First-principles data

When YAgSe2 (#12) (+0.5% equibiaxial strain in (010)) is calculated with DFT (PBEsol), the computed smallest direct gap is 1.575 eV. We ran PBEsol+U on Cs2NiF5 (#123) (-1.2% strain applied along the [001] axis) and found that its largest spin moment on one atom is 0.873 μB. We ran HSE06 hybrid DFT on niobium(IV) fluoride (#139) (+2% strain applied along the [100] axis) and found that its density of states within about 0.2 eV of the Fermi level is 0.248 states/eV per atom. We ran HSE12s+SOC on YCuNiP2 (I-4m2) (on the lattice of CaCuNiP2) and found that its computed band gap is 0.00 eV. When LaNiSb (#216) is calculated with LDA (VWN), the mean electron mass is 0.52 m_e. We ran r2SCAN+D3(BJ)-ATM on Li3Ga (#225) and found that its volume is 15.4 Å³/atom. When Sc3Zr2TiCo6 (Cmmm) is calculated with DFT (PBEsol), the volume is 14.7 Å³/atom. We ran DFT (PBEsol) on MgFeNi2C (#123) (-1% strain applied along the [100] axis) and found that its volume is 10.5 Å³/atom. We ran r2SCAN meta-GGA on AgSnSb (#216) and found that its lattice constant a is 6.809 Å, its density is 7.331 g/cm³ and its mean distance to the nearest neighbour is 2.948 Å. We ran HSE06 hybrid DFT on CoNiZnGe (#119) and found that its lowest optical phonon at the zone centre (negative if imaginary) is 125.5 cm⁻¹. When Ti2WNi (#225) (under uniaxial strain of +1.5% in the [001] direction, other dimensions fixed) is calculated with DFT (PBEsol), the lowest optical phonon at the zone centre (negative if imaginary) is 180.8 cm⁻¹. We ran DFT (PBEsol) on Pb2Sn2SeTe3 (#160) and found that its energy of formation is -0.37 eV/atom. When In4AlN5 (R3m) (-4.5% uniaxial strain along [1-100]) is calculated with optPBE-vdW (remark: without LO-TO splitting), the top optical phonon is 730 cm-1. We ran r2SCAN-L on RuIrGe2 (#123) and found that its density of states within about 0.2 eV of the Fermi level is 0.700 states/eV per atom and its mean Fermi velocity is 3.793 10⁵ m/s. When hcp Ru (P63/mmc) is calculated with GFN1-xTB (tight binding) (remark: without LO-TO splitting), the top optical phonon is 199 cm-1. We ran r2SCAN meta-GGA on NbCoMo4 (#65) (in the unit cell of NbWMo4) and found that its density of states within about 0.2 eV of the Fermi level is 0.837 states/eV per atom, its spin polarisation near the Fermi level is 14.94 % and its largest spin moment on one atom is 1.985 μB. We ran DFT (PBEsol) on CaLa2TiO6 (#12) and found that its mean electron mass is 1.42 m_e. When TiMo2TaSi4 (Pmm2) is calculated with PET-OMAD-S (machine-learned potential), the volume is 14.6 Å³/atom. When TaVMo2 (#12) is calculated with SevenNet-0 (machine-learned potential), the shear modulus (Hill average) is 42.96 GPa, the Young's modulus (Hill average) is 121.1 GPa, the Poisson's ratio (Hill average) is 0.409, the longitudinal speed of sound in a polycrystal is 5.037 km/s, the transverse speed of sound in a polycrystal is 1.978 km/s and the elastic Debye temperature is 264.8 K. When In3AsSb2 (#44) is calculated with PET-MAD-S 1.6 (machine-learned potential), the mean lattice thermal conductivity at 300 K is 11.20 W/(m K) and the mean lattice thermal conductivity at 300 K with a single isotope of each element is 11.23 W/(m K). When RbClF (I4/mmm) is calculated with PBEsol+D3(BJ), the bulk modulus is 30 GPa. We ran r2SCAN meta-GGA on KNaLiAlH6 (#216) (remark: doubtful: the cell and its end members may not have kept one structure) and found that its energy of mixing from K2LiAlH6 and Na2LiAlH6 in the Fm-3m structure is 8.364 meV/atom. When RuCoAl (#63) (+0.8% equibiaxial strain in (001)) is calculated with optB88-vdW, the net moment is 0.68 μB/atom. When Na2MgHfTe4 (#10) is calculated with DFT (PBEsol), the energy of formation is -0.86 eV/atom. When 1T-palladium diselenide (#164) is calculated with DFT-LDA, the lowest optical phonon at the zone centre (negative if imaginary) is 117.9 cm⁻¹. When Zr3Pd4Bi3As (#23) is calculated with HSE06 hybrid DFT, the computed band gap is 0.55 eV. When CsRbGaInO4 (#10) is calculated with mTASK, the mean electron mass is 0.35 m_e. When Mg3Cd3Se2Te4 (#156) (+1% equibiaxial strain in (0001)) is calculated with GLLB-SC, the computed band gap is 2.04 eV. We ran DFT (PBEsol) on Ag3RbS2 (P-4m2) (at 0.5 GPa) and found that its lowest optical phonon at the zone centre (negative if imaginary) is -74.51 cm⁻¹. When Zr3S4Te2 (P3m1) (-3% biaxial strain in the (0001) plane) is calculated with HSE06+D3(BJ), the volume is 22.4 Å³/atom. We ran optB88-vdW on 3R-niobium disulphide (#160) (+1% equibiaxial strain in (0001)) and found that its lowest optical phonon at the zone centre (negative if imaginary) is 201.8 cm⁻¹. When TaMo8 (#139) (under 3 GPa) is calculated with M11-L, the computed band gap is 0.00 eV.